B4C (Cm), interstitial P, in the growth that favours it most, with chemical potentials relative to the elements of -1.33 eV for P
functional: r2SCAN with HSE06 band edges
remark: a lower state may be missing; not checked against measurements
formation energy with Fermi level at valence band top (charge +2): 6.19 eV
formation energy with Fermi level at valence band top (charge 0): 8.00 eV
formation energy with Fermi level at valence band top (charge -1): 10.09 eV
formation energy with Fermi level at valence band top (charge -2): 13.79 eV
formation energy with Fermi level at valence band top (charge -3): 17.21 eV
formation energy with Fermi level in mid gap: 8.00 eV

gas-phase reaction e + GaH → H⁺ + Ga + 2e
functional: ωB97M-V//ωB97X-D3(BJ)
remark: not checked against measurements
thermochemical threshold energy at 0 K: 16.25 eV

5L-MoS2 in the AbA-BcB-AbA-BcB-AbA configuration, stacking listed bottom to top, anions in uppercase
functional: rev-vdW-DF2 with spin-orbit coupling
remark: not checked against measurements
computed band gap: 0.92 eV

amorphous phase of In-Ga-Zn-O with 3:1:1 cation stoichiometry, O atom (bonded to 2 In and 1 Ga; 2.65 Å from the defect) at interstitial H (charge -1; as H on metal; nearest metals Ga at 1.7 Å, In at 1.8 Å, Zn at 2.7 Å, In at 3.2 Å and In at 3.3 Å)
functional: r²SCAN
remark: such values missed their lab check; a learned potential made the glass; usually not the lowest form at this charge
quadrupole coupling C_Q of ¹⁷O: 2.87 MHz
field-gradient asymmetry η: 0.62

C substituting for one Co atom at a depth of 4.3 Å in Co/Si-terminated CoSi(100), C displaced from the lattice site after relaxation
functional: RPBE on rescaled rev-vdW-DF2 geometries
remark: the same calculation in rev-vdW-DF2 missed its lab check on pure metals; the clean slab may be magnetic; run without spin, though it may be magnetic
substitution energy (C taken from gaseous CH4 minus 2 H2, Co returned to ferromagnetic solid Co): 5.83 eV

amorphous ternary oxide containing indium and zinc in a mole ratio of 1 to 3, O atom (bonded to 1 In and 3 Zn; 3.30 Å from the defect) at an O vacancy (charge 0; the missing O was bonded to 1 In and 3 Zn; nearest metals Zn at 1.7 Å, In at 1.9 Å, Zn at 2.1 Å, Zn at 2.4 Å and Zn at 3.2 Å)
functional: HSE06 on r2SCAN geometries
remark: such values missed their lab check; a learned potential made the glass; it may ionize in a larger cell
quadrupole coupling C_Q of ¹⁷O: -2.49 MHz

[TaO(OH)3(H2O)2](aq) + C7H5NO4 ⇌ [Ta(C7H3NO4)(OH)3(H2O)](aq) + 2 H2O, ligand, in any protonation state: dipicolinate
functional: ωB97M-V/SMD//B3LYP-D4 with no outer waters
remark: not checked against measurements, and ωB97M-V/SMD's mean absolute error on binding constants is 8.1 log units
log10 of the equilibrium constant at 25 °C: 15.1
standard Gibbs energy of reaction at 25 °C: -86.1 kJ/mol

HCl attack on GeH3-OH in water with cleavage of the Ge-O bond, associative route in 1 M pre-associated etchant with 3 extra explicit solvent waters
functional: ωB97M-V/C-PCM//B3LYP-D4
remark: this method missed its lab check
Gibbs energy barrier at 25 °C (largest rise from the reactants or any minimum reached first): 22.7 kJ/mol
log10 of the Eyring rate per bond in s⁻¹ (25 °C, 1 mol/L of preassociated etchant): 8.8

Sr-doped tetragonal (P42/nmc) ZrO2 with Sr on 3.12% of cation sites and compensating vacancies on 1.56% of O sites, polar-phase (001) in-plane lattice, ε∥ = -3%, this phase in its lowest-energy epitaxial orientation, single quasirandom Zr31SrO63 supercell
functional: HSE06 on r2SCAN+rVV10 geometries
remark: the same calculation in r2SCAN+rVV10 missed its lab check
energy relative to the polar Pca21 film: -6.7 meV per formula unit

amorphous HfO2 surface bearing 6.7 OH groups per nm², reaction OH* + imidazole → N2C3H3* + H2O, cell footprint 1.19 nm²
functional: r2SCAN+rVV10
remark: one patch of a glass that a learned potential made
Bader charge of the reacting O atom at the transition state: -1.29 e
Bader charge of the reacting H atom at the transition state: 0.60 e

amorphous SiO2 surface bearing 4.1 OH groups per nm², reaction [C4H10O3P]* + Ru(PhEt)(Et-chd) → [C4H10O3P]Ru(PhEt)* + Et-chd (Ru(PhEt)(Et-chd) = (1-ethyl-1,4-cyclohexadiene)(ethylbenzene)ruthenium) at a full inhibitor layer of butylphosphonic acid (bound by BuPO3H2 + OH* → PC4H10O3* + H2O; 3.4 per nm²), less one molecule per cell,, 1.45 nm² periodic slab, gas held at 10 Pa
functional: transition-state theory on optB88-vdW//r2SCAN+rVV10
remark: not checked against measurements; from a constrained structure, not a true saddle; one patch of a glass that a learned potential made; the constraint may raise the top; the products lie above the transition state; the slab has a lower form; with estimated vibrations
Arrhenius activation energy of the reaction from the adsorbed state (250 °C): 2.48 eV
log10 of the rate constant of the reaction from the adsorbed state in s⁻¹ (250 °C): -10.9
log10 of the reaction probability per collision (250 °C): -19.7

Mn substituting for Al at the (101)[010] symmetric tilt grain boundary in θ-CuAl2, with 4.34 solute atoms per square nanometre
functional: PBEsol + Landauer transport
remark: the same calculation in r2SCAN missed its lab check on pure metals' clean boundaries; a lower structure of the clean boundary exists; what a magnetic solute adds depends strongly on the functional; may not be converged
specific resistance of one spin channel alone (spin up): 1.61 fΩ m²
specific resistance of one spin channel alone (spin down): 2.23 fΩ m²

loss of one Cl atom from adsorbed RhCl2 to the Rh(111) surface, leaving RhCl* and Cl*, at a silicon precoverage of 15.9 atoms per nm², 1.01 nm² of surface per periodic cell
functional: rev-vdW-DF2
Rh-Cl distance in the transition state (breaking bond): 4.14 Å
magnitude of the transition state's imaginary frequency (rigid slab): 67 cm-1
net Bader charge on the adsorbate in the transition state: -1.82 e
zero-point correction to the forward barrier: -0.01 eV

cubic C (No. 227), lithium interstitial (Li_i), defect charge +1, concentration 1e20 cm⁻³, carrier-phonon scattering not included
functional: r2SCAN + T-matrix and Boltzmann transport
remark: this method missed its lab check on dopants that give free carriers
lattice thermal conductivity at 300 K (free paths limited by boundaries to 20 nm): 68.6 W/(m K)
lattice thermal conductivity at 300 K (free paths limited by boundaries to 100 nm): 223 W/(m K)
lattice thermal conductivity at 300 K (free paths limited by boundaries to 1000 nm): 637 W/(m K)

gaseous Ru(Me-amd)⁻, quintet, anion of: (N,N'-dimethylacetamidinato)ruthenium
functional: r2SCAN-D4//ωB97X-D3(BJ)
remark: the singlet is spin-contaminated, so the true gap may differ much
electronic energy of the singlet relative to the quintet: 0.28 eV

wurtzite ZnO, fluorine interstitial (F_i), defect charge -1, concentration 1e20 cm⁻³, carrier-phonon scattering not included
functional: r2SCAN + T-matrix and Boltzmann transport
remark: this method missed its lab check on dopants that give free carriers; the defect's scattering is probably a little low; the longest shear waves are probably too slow
mean phonon-defect scattering rate from the force-constant change alone (0.5 THz): 0.037 ns⁻¹
mean phonon-defect scattering rate from the force-constant change alone (1 THz): 0.51 ns⁻¹

the gas-phase ion-pair formation e⁻ + LaCl2(SMe) → LaCl2⁺ + SMe⁻ + e⁻
functional: PBE0-D3(BJ)//ωB97X-D3(BJ)
remark: not checked against measurements
thermochemical threshold energy at 0 K: 7.91 eV

2nd intermediate of Si-O scission in SiO2 wet etching (etchant H3PO4, water solvent, cluster model Si(OH)2F-OSi(OH)3), 3 further explicit waters, etchant at 1 mol/L, associative path; at this point: adduct
functional: B3LYP-D4/C-PCM
Si-O distance (bond to the leaving group): 1.897 Å

Ge-doped polar orthorhombic (Pca2_1) ZrO2 with Ge on 6.25% of the cation sites and uncompensated vacancies on 1.56% of the O sites, no applied stress, one quasirandom Zr30Ge2O63 supercell, single-domain homogeneous reversal by way of the T phase (P4_2/nmc)
functional: GGA-PBEsol
remark: not checked against measurements
switching barrier: 25.4 meV per formula unit
energy of the reversed state relative to the start, with the dopants left in place: 21.4 meV per formula unit
spontaneous polarization (half the charge switched along c): 43.6 μC/cm²

the gas-phase dissociative electron attachment e⁻ + SiH3(vinyl) → SiH2(vinyl)⁻ + H
functional: B2GP-PLYP-D3(BJ)//ωB97X-D3(BJ)
remark: not checked against measurements
thermochemical threshold energy at 0 K: 2.54 eV

the reaction CH3CO* → CH3C* + O* on Ni/Si-terminated NiSi(111)
functional: harmonic transition-state theory on rev-vdW-DF2
remark: this method missed its lab check on barriers
log10 of the forward rate constant in s⁻¹ (200 °C): 7.1
log10 of the forward rate constant in s⁻¹ (300 °C): 8.1
log10 of the forward rate constant in s⁻¹ (400 °C): 8.9
log10 of the backward rate constant in s⁻¹ (300 °C, per site at unit coverages): 0.9

reaction 15 Ni2Si(s) + Ni(iPr-dad)2(g) → Ni31Si12(s) + Si3N4(s) + 8 C(s) + 8 CH4(g), iPr-dad: 1,4-diisopropyl-1,4-diazabutadiene
functional: rev-vdW-DF2
remark: this method missed its lab check, putting depositions too far uphill
electronic reaction energy: -9.31 eV
reaction free energy with each gas at 1 bar (200 °C): -14.12 eV
reaction free energy with each gas at 1 bar (300 °C): -14.98 eV
reaction free energy with each gas at 1 bar (400 °C): -15.81 eV

calcium-doped HfO2, monoclinic P21/c polymorph, 3.12% cation-site substitution, 1.56% of O sites vacant as compensation, polar-phase (111) in-plane lattice, ε∥ = +2%, this phase in its lowest-energy epitaxial orientation, single quasirandom Hf31CaO63 supercell
functional: LDA
remark: not checked against measurements
shortest edge of the pseudocubic cell: 4.895 Å
middle edge of the pseudocubic cell: 5.054 Å
longest edge of the pseudocubic cell: 5.267 Å

the gas-phase dissociative electron attachment e⁻ + Mo(NH2)2 → Mo(NH2) + NH2⁻
functional: r2SCAN-D4//ωB97X-D3(BJ)
remark: not checked against measurements; a structure keeps a stray imaginary mode
thermochemical threshold energy at 0 K: 2.95 eV

wurtzite AlN alloyed with Lu at 16.7% of the cation sites, relaxed lattice parameters and positions (zero stress), one Al40Lu8N48 SQS, no configurational averaging
functional: HSE
longitudinal sound speed along c at open circuit: 8.17 km/s

hexagonal ScRuSi (No. 189), structure optimized with r2SCAN
functional: LAK + Boltzmann transport with a constant mean free path
remark: the same calculation in r2SCAN missed its lab check; the mean Hall coefficient's sign depends on the scattering that is assumed; so anisotropic that a polycrystal's value can lie far from the mean
ordinary weak-field Hall coefficient at 295 K (negative if electron-like) (field along a): 0.297 ×10⁻¹⁰ m³/C
ordinary weak-field Hall coefficient at 295 K (negative if electron-like) (field along c): 3.69 ×10⁻¹⁰ m³/C
ordinary weak-field Hall coefficient at 295 K (negative if electron-like) (averaged over directions): 1.43 ×10⁻¹⁰ m³/C

tetragonal Al3V (No. 139), vacancy on the aluminum sublattice (v_Al), Wyckoff multiplicity 2, site symmetry 4/mmm, D0_22 structure
functional: PBEsol + dilute-defect thermodynamics with r2SCAN vibrations
remark: the same calculation in r2SCAN missed its lab check on diffusion in compounds
log10 of the equilibrium concentration per lattice site at 400 °C (stoichiometric crystal): -13.2
log10 of the equilibrium concentration per lattice site at 400 °C (0.2 at.% excess Al): -15.3
log10 of the equilibrium concentration per lattice site at 400 °C (0.2 at.% excess V): -11.6

reaction Me-amd* → CH3NC(CH2)NCH3* + H* on Si-terminated NiSi2(111), Me-amd: N,N'-dimethylacetamidinate
functional: optB88-vdW//rev-vdW-DF2
remark: not checked against measurements
reaction energy (each species adsorbed separately): 0.19 eV

TiF4 + AlCl3 → AlCl3F + TiF3 reaction with all species adsorbed on Al-terminated Al3Ti(110)
functional: harmonic transition-state theory on r2SCAN+rVV10//rev-vdW-DF2
remark: the same calculation in rev-vdW-DF2 missed its lab check on barriers; may include the slab's own magnetism
log10 of the backward rate constant in s⁻¹ (300 °C, per site at unit coverages): 10.9

clean (111) surface of iridium, surface Ir atom (bonded to 9 Ir, and to Cl of the adsorbate; level with the adsorbate-free surface's top heavy atom; one of 6 alike) beside the adsorbed product of the step MoO2Cl* → MoO2* + Cl* (earlier: MoO2Cl2 dissociates at its bond to Cl), surface coverage 0.98 nm⁻²
functional: PBEsol ΔSCF on r2SCAN+rVV10 geometries
remark: its lab check passed, but had no case like this; the product may have lower forms
core-level Ir 4f7/2 binding energy (from the Fermi level, calibrated to one measured line): 60.51 eV
core-level Ir 4f7/2 binding-energy shift (relative to the substrate's own line): -0.30 eV

La+Ta co-substituted ZrO2 with the tetragonal P42/nmc structure (cation-site fractions: 12.5% La, 12.5% Ta), relaxed lattice parameters and positions (zero stress), one Zr24La4Ta4O64 SQS, no configurational averaging
functional: HSE
remark: not checked against measurements; the tetragonal cell is distorted, and is tetragonal only on average
mean optical permittivity: 4.64

gaseous BiF3, name: bismuth trifluoride
functional: ωB97X-D3(BJ)
Bi-F distance (center to ligand): 1.987 Å
F-Bi-F angle: 95 degrees